Simulation summary

Compound	Space group	Case	Functional	Remark	Energy of formation [eV per atom]
Cu2LaSi	R-3m	-	PET-OMat-S (machine-learned potential)	-	-0.39
TaLuO4	P-4m2	-	DFT (LDA)	-	-3.59
Zr2GeSiO8	P3m1	-	DFT (PBEsol)	-	-2.63
AlInSc2N4	P3m1	-	DFT (PBE)	-	-1.08
TiNbPb2O6	I4mm	-	SevenNet-0 (machine-learned potential)	-	-2.15
Hf2SeSF4	P4/mmm	-	PET-MAD-S 1.6 (machine-learned potential)	-	-3.01
Ni3Pd2	Immm	spin-polarized, FM	DFT (LDA)	doubtful: it includes the strain energy of another functional's geometry	0.11
TiZrMn2O6	R3	-	DFT (PBEsol)	-	-2.54
Ni2RhFe	Pmm2	-	DFT (PBE)	-	-0.07
Y4As2Te3	P-43m	-	DFT (r2SCAN)	-	-1.07
MnAgSrAs2	I-4m2	-	PET-OMat-S (machine-learned potential)	-	-0.48
Zn4SSeTe2	P3m1	-	DFT (PBEsol)	-	-0.52
Cu3MgS4	P4mm	-	DFT (PBE)	doubtful: it includes the strain energy of another functional's geometry	-0.23
La3Co3Sb4	I-43d	-	DFT (PBE)	-	-0.65
Mg2Zn2S3Se	P1	P1 order with 67% unlike pairs	LAK	doubtful: it includes the strain energy of another functional's geometry	-1.33
MoPbSr2O6	Fm-3m	-	DFT (PBEsol)	-	-2.13